Computed values

Zn at the Σ13 symmetric tilt grain boundary of fcc Cu with boundary plane (320) and tilt axis [001], one impurity atom per 0.69 nm² / PBEsol (remark: the same calculation in r2SCAN missed its lab check) / lowest segregation energy, referenced to a substitutional site in bulk Cu (negative values favour segregation) -0.19 eV